First-principles data

optB88-vdW predicts that LaCo4Zn (space group #187) has an electronic DOS in a window of about ±0.4 eV centered on the Fermi energy of 1.227 states/eV per atom, a near-EF spin polarization of -56.26 % and a highest spin moment of any atom of 1.223 μB.

PBE gives the (100) surface plane of CaMn2Ge2 (space group #139) (7.9 Å thin film) a total magnetic moment per atom of 0.94 Bohr magnetons per atom.